DFT results

Ca4O11Ti4 [P1, No. 1] by r2SCAN+U → net magnetic moment 0.0 μB per atom
K2MgMo2O8·2H2O [P-1, No. 2] by r2SCAN+rVV10 → volume 13 Å³ per atom
O32TcZr15 [P1, No. 1] by r2SCAN meta-GGA → volume 12 Å³ per atom
CuAlP2S6 [R3] by HSE06 hybrid DFT → calculated least direct gap 3.35 eV
cubic bismuth stannate(110) slab by r2SCAN+rVV10 (remark: the crystal distorts in a learned potential) → semilocal electron affinity 3.42 eV, semilocal ionisation energy 6.52 eV
olivine-type GeMg2S4 by r2SCAN meta-GGA → density 2.87 g/cm³, energy above competing phases -38 meV/atom, cohesive energy 3.90 eV/atom
CaPd3Sb2 [C2/m, No. 12] by r2SCAN meta-GGA → bulk modulus 96 GPa
AsIn4P3 [Amm2, No. 38] by r2SCAN+rVV10 → shear modulus 32 GPa, Young's modulus 84 GPa